Calculated properties

According to RPBE at r2SCAN's lattice, a complex of Nb substituting for Sn and N substituting for O (Nb_Sn–N_O) in rutile SnO2 (P4_2/mnm) (charge state 0, Cs symmetry) has a bond length N-Nb (at the defect) of 1.868 Å.